| Crystal | Space group | Method | Hill shear modulus [GPa] | Hill Young's modulus E$_H$ [GPa] | Stiffness matrix element C11 [GPa] | Stiffness matrix element C12 [GPa] | Stiffness matrix element C13 [GPa] | Stiffness matrix element C33 [GPa] |
|---|---|---|---|---|---|---|---|---|
| In$_4$Se$_8$Sn | R3m, No. 160 | PET-OMAD-S (machine-learned potential) | 9.50 | 26.54 | 68.23 | 32.86 | 26.23 | 77.26 |